r²SCAN gives Ba3Ir2O9 in R-3c (temperature: 100, grain: 150) a four-phonon scattering rate of heat-carrying phonons normalized to their total rate at 100 K (Boltzmann equation, r2SCAN functional) of 3.0 % and a phonon mean free path at which the normalized cumulative κL reaches 0.5 (BTE with r2SCAN, T = 100 K) of 58.1 nm.